First-principles data

MoNi5 [P4/mmm]; DFT (r2SCAN) (remark: doubtful: two programs disagree under PBEsol); lattice parameter c: 10.62 angstrom